Computed values

At the r2SCAN+rVV10 level, the band of the Si-O stretch of O bonded to Si and two Zr (mixed with the skeletal bend at Si bonded to three C and O; one mode per cell) at the reacting site after the step O-H* + SiMe3(NMe2) → O-SiMe3* + HNMe2 on hydroxylated monoclinic ZrO2(-111), with 4.5 bridging OH per nm² (1.3 nm² cell) (remark: the product may have lower forms) shows a weight of the assigned motion in the band of 65 %. According to r2SCAN+rVV10//rev-vdW-DF2, the reaction W((CH3)3CN)2(N(CH3)2)2* → W((CH3)3CN)(N(CH3)2)2* + (CH3)3CN* on W(110) (remark: this method puts whole depositions too far uphill) has a reaction energy with each species adsorbed separately of -1.94 eV. According to DFT-r2SCAN, an O atom (bonded to 4 In; 3.09 Å from the defect) at interstitial H (charge -1; as a hydroxyl; nearest metals In at 2.6 Å, In at 2.7 Å, In at 3.2 Å, In at 3.2 Å and In at 3.4 Å) in amorphous In-Zn oxide (In:Zn = 1:1) (remark: such values missed their lab check; a learned potential made the glass; it may ionize in a larger cell; metals trap two of the electrons, and in HSE06 such forms are almost never as stable as charge +1) has an oxygen-17 quadrupolar coupling C_Q of 2.51 MHz and a η_Q of 0.89. According to DFT-r2SCAN, Cl migration by the interstitial mechanism in HfC (Fm-3m) (at rest Cl takes a site of C and pushes that atom out, at the highest saddle for diffusion in three dimensions, Cl next to 4 C and 3 Hf) has a lower Cl vibrational frequency ħω normal to the jump path in a rigid host lattice of 57 meV and a higher Cl vibrational frequency ħω normal to the jump path in a rigid host lattice of 57 meV. According to HISS, technetium at the germanium position in rutile GeO2 (total spin moment of 1 μB in the +2 charge state and 2 μB in the +1 charge state) (remark: such barriers missed their lab check, and real ones can be far lower) has a classical barrier for hole capture at charge state +1 (configuration-coordinate diagram) of 0.01 eV and a hole capture barrier from Marcus theory (initial charge state +1) of 0.01 eV. At the RPBE//rev-vdW-DF2 level, an adlayer of AlF on Al-terminated D023-ZrAl3(110) (1.47 nm² cell) (remark: not checked against measurements; lies above a mixture of thinner and denser layers in rev-vdW-DF2) shows an adsorption energy per adsorbate averaged over the adlayer, 2.0 per square nanometre, negative if bound of -1.61 eV, an adsorption energy per adsorbate averaged over the adlayer, 4.1 per square nanometre, negative if bound of -1.48 eV, an adsorption energy per adsorbate averaged over the adlayer, 6.1 per square nanometre, negative if bound of -1.56 eV and an adsorption energy per adsorbate averaged over the adlayer, 8.2 per square nanometre, negative if bound of -1.56 eV. At the rev-vdW-DF2//r2SCAN+rVV10 level, the ligand transfer Cl* + Ga(CH3)3 → CH3* + GaCl(CH3)2, which hands CH3 to a top Cu atom (originally bonded to 3 Cl) on (110) surface of CuCl (A = 1.60 nm² per surface cell) (remark: r2SCAN+rVV10 missed its lab check on barriers; a higher saddle may lie on the way; a lower path may exist; other bonds change too; the product has a lower form; the whole slab distorted, so it may not be the real surface) shows an overall barrier including desorption (largest rise from any state to a later one) of 1.20 eV. According to rev-vdW-DF2 on r2SCAN+rVV10 geometries, one HF molecule in amorphous SiO_x network with stoichiometry x = 1.5 (represented by Si44O66) (min.-energy site, 1 cell, d(center–nearest atom) = 2.51 Å in pristine glass, min. contact d(H···O) = 1.59 Å) (remark: not checked against measurements; the glass is a bond-switching model) has an energy of solution from the gas phase (negative if energetically favourable) of -0.44 eV. According to r2SCAN+rVV10, pristine Cu2O(111) after adsorption of 7.3 HCl/nm² (A = 1.24 nm² per surface cell) (remark: a rebuilt layer, which a real surface needn't reach) has a mean atoms-in-molecules (AIM) charge by Bader partitioning for added Cl with Cu coordination number 2 of -0.59 e and a mean Cl-Cu bond length for added Cl bonded to 2 Cu of 2.230 angstrom. According to PBEsol on HSE06 geometries, the silicon-silicon pair (Si_C–Si_C) in 4H-CSi (4H polytype, charge +1, spin 1/2, on the hexagonal site of C and the hexagonal site of C, about Cs symmetry, nucleus: Si with 4 C at 1.86 to 1.89 Å, 3.75 Å from the atom with the most spin, mean of 2 alike) has a Voronoi spin population of the atom of 0.005 electrons. At the HSE06 at r2SCAN's lattice level, Al on Sc's site next to F on O's site in cubic Sc2O3 (Ia-3) (charge -1, C1 symmetry) shows an average Al–O bond length (2 bonds of the defect Al, 80-site supercell, single k-point) of 1.904 angstrom and a d(F–Al) at the defect (80-atom host supercell, 1 k-point) of 1.951 angstrom. According to DFT-r2SCAN, one impact of a neutral 25 eV Ar atom on α-quartz SiO2(0001) with 9.7 geminal silanols per nm², after adding 2.8 HCl per nm² (incident along the normal, aimed at a point 0.1 Å from the highest Si atom, on a line that passes 1.83 Å from H 1.2 Å above the top and 1.46 Å from H 0.7 Å above the top, slab at 0 K, at the moment of the greatest force on the projectile) (remark: not checked against measurements; one trajectory, not a mean) has a potential energy V (zero for the slab at rest with the projectile far away) of 9.04 eV. At the r2SCAN+rVV10 level, the reaction WCl4* → WCl3* + Cl* (further dissociation; following WCl5 → WCl4* + Cl*; the grafted W is bonded to seven Cu of the surface) on uncovered Cu(111) surface (lateral cell area of 0.88 nm²) (remark: not checked against measurements) shows a reaction energy of 0.28 eV. At the PBEsol on r2SCAN geometries level, vacancy-mediated germanium diffusion in trigonal Al3Ni2 (#164) (initial configuration Ge on Ni site plus V(Ni), ground-state pair has Ge shifted to the Al site) (remark: not checked against measurements; the host rearranges differently round the pair and the lone vacancy) shows a binding energy of the solute–vacancy pair (positive values mean binding) of 0.21 eV. At the harmonic transition-state theory on r2SCAN+rVV10//rev-vdW-DF2 level, the reaction SiH3CH3* → CH3* + SiH3* on Si-terminated IrSi(011) (axes b < a < c) precovered with 8.9 CH3 per nm² (lateral cell area: 1.57 nm²) (remark: the same calculation in rev-vdW-DF2 missed its lab check on clean surfaces' barriers; the layer rearranges into a lower form than its reference; the layer has a lower arrangement that the search missed; the barrier may be too high, as the path starts above the reactants' lowest state; counts from the reactant's rearranged layer; the top may be too high, as its layer is in a higher form than the reactant's; the barrier may be too low, as DFT didn't follow the whole path) shows a decadic logarithm of the forward rate coefficient in s⁻¹ at 200 °C of -18.1, a decadic logarithm of the forward rate coefficient in s⁻¹ at 300 °C of -12.7 and a decadic logarithm of the forward rate coefficient in s⁻¹ at 400 °C of -8.9. At the DD-r2SCAN level, the vacancy-tin pair (V_In–Sn_In) in c-In2O3 (In sites: CN = 6 to O, d_avg = 2.18 Å, and CN = 6 to O, d_avg = 2.19 Å, M = 2 μB (q = +2), 1 μB (q = +1)) (remark: such values missed their lab check) shows a FWHM at 0 K of the luminescence from electron capture by a centre of charge +2 of 0.49 eV.